r2SCAN with HSE06 band edges predicts that interstitial H in type-II clathrate Ge (space group Fd-3m) (remark: further charges may be stable) has a trap level Et − Ev (-/+) of 1.27 eV and a trap depth Ec − Et (-/+) of 0.15 eV.
r2SCAN+U gives a (10-11)-oriented surface of alpha-FeNaO2 (top layer a half-occupied layer of Na, then O) a Na surface-atom displacement along the outward normal, referenced to the slab center of 0.06 Å.
r2SCAN gives Ta in dilute solid solution in Al3Zr3C5 (space group P63/mmc) (remark: it replaces Zr) a solution energy E_sol at solute saturation of 0.03 eV and a volume change ΔV of -4.9 Å³ per solute atom.
r2SCAN+rVV10 gives a (011)-oriented surface of CoEr6Br10 (space group P-1) (top layer Br, then Br (out of ErBr), Br, Er (out of ErBr), Er and ErBr) a Br surface-atom displacement along the outward normal, referenced to the slab center of 0.04 Å.
HSE06 gives a Sn(K) center in Sn2PaK3S6 (space group C2/m) (4g site at (0, 0.32, 0)) (remark: further charges may be stable) a trap level Et − Ev (0/+) of 1.25 eV and a donor ionization energy (0/+) of 0.81 eV.
HSE06 gives a nearest-neighbor Al(Si)–Hf(Si) pair in α-quartz SiO2 (remark: shallow levels aren't counted) a lowest stable charge state q_min of -1 e.
r2SCAN with HSE06 band edges predicts that wurtzite-kesterite ZnAg2SiS4 has a p-type Fermi-level pinning energy relative to the valence band maximum of 0.26 eV and a depth of the n-type pinning level below EC of 1.17 eV.
r2SCAN+rVV10 with HSE06 band edges predicts that a Li(Zn) center in ordered Cd0.5Zn0.5Te (space group R3m) has an acceptor ionization energy (-/0) of 0.06 eV and a trap depth Ec − Et (-/0) of 1.62 eV.
HSE06 predicts that a randomly mixed alloy of GaSb1−xPx (x = 0.622) (space group F-43m) has a computed Eg (with SOC) of 1.41 eV, a computed band gap bowing parameter of 2.44 eV and a bowing parameter b (with SOC) of 2.56 eV.
r2SCAN+rVV10 predicts that a (0001)-oriented surface of GaSiSe (space group R-3m) (top layer Se, then Ga, from the bulk band edges) has an electron affinity χ of 4.0 eV.
r2SCAN+rVV10 with HSE06 band edges gives a Be(B) center in Sn5BF13 (space group P21/c) a no. of unpaired e⁻ (charge +1) of 0.00, a no. of unpaired e⁻ (charge 0) of 1 and a no. of unpaired e⁻ (charge -1) of 0.00.
r2SCAN gives Rh2CoSe4 (space group C2/m) a mean atomic volume of 19 Å3/atom.
DD-RSH-CAM predicts that O vacancy in Sb2(SO4)3 (space group P21/c) (site 4e at 0.21 0.06 0.07) has a trap level Et − Ev (0/2+) of 3.10 eV and a trap depth Ec − Et (0/2+) of 4.12 eV.
r2SCAN gives the (10-14) surface of MgTiN2 (space group R-3m) (ending in MgTiN2 over MgTiN2) a mean in-plane tensile surface stress of 3.1 N/m.
r2SCAN+rVV10 predicts that a (010)-oriented surface of stibioclaudetite (SbAsO3) (top layer AsO, then SbO, from the bulk band edges) has an electron affinity χ of 2.1 eV.
HSE06 gives Al(i) migration in ZnTe (singly positive) (remark: this method missed its lab check) an E_mig for diffusion in three dimensions of 1.02 eV.